Calculated properties

compound & symmetry & theory & remark & result \\
\hline
W$_{4}$B$_{3}$ & No. 12 & DFT (r2SCAN) & metallic, and in good metals electrons carry most of the heat & bulk over shear modulus 2.08; longitudinal sound speed 5.86 km/s; transverse sound speed 3.17 km/s; mean sound speed 3.54 km/s; Debye temperature 467 K; minimum lattice thermal conductivity 1.3 W/(m K) \\
MoWTe$_{3}$Se & No. 156 & hybrid DFT (HSE06) & - & calculated band gap 0.65 eV \\
Pd$_{8}$SiP$_{2}$ & No. 12 & DFT (r2SCAN) & - & volume 14.4 Å³ per atom \\
NiZnCuF$_{6}$ & No. 102 & r2SCAN+U & - & hole mass (along c) 47 m_e \\
SnPd$_{3}$Mg$_{2}$ & No. 65 & DFT (r2SCAN) & - & states at Fermi level with spin-orbit coupling 0.34 per eV per atom \\
AgBa$_{2}$O$_{2}$F & No. 166 & DFT (r2SCAN) & - & mean Bader basin volume (Ag) 31.6 Å³; mean Bader basin volume (Ba) 26.5 Å³; mean Bader basin volume (O) 17.0 Å³; mean Bader basin volume (F) 16.8 Å³ \\
NpSe$_{4}$Br$_{6}$ & No. 2 & r2SCAN+rVV10 shifted to the HSE06 gap & - & refractive index at long wavelengths 2.56; electronic permittivity 6.54; refractive index at 589 nm 2.88; birefringence at long wavelengths 0.617; birefringence at 589 nm 0.814; onset of direct absorption at 1 per μm 1.56 eV \\
PtPd$_{4}$ & No. 166 & DFT (r2SCAN) & - & nearest neighbours (Pd–Pd) 2.76 Å; nearest neighbours (Pt–Pt) 2.76 Å \\